DFT results

compound & symmetry & case & method & remark & ω$_{max}$(Γ) [1/cm] \\
\hline
Ag2Zn & I4/mmm & +2.4% biaxial strain in the (100) plane & HSE06 & without LO-TO splitting & 155 \\
Hf$_{3}$PtS$_{3}$Se$_{5}$ & P3m1, No. 156 & (0001) biaxial strain, ε = -1% & r²SCAN+rVV10 & without LO-TO splitting & 327 \\
InScAl$_{3}$N$_{5}$ & R3m, No. 160 & -1.2% axial strain in the [0001] direction & PBEsol & without LO-TO splitting & 815 \\
In2AlPSb2 & P3m1 & - & PET-OMat-S (machine-learned potential) & without LO-TO splitting & 400 \\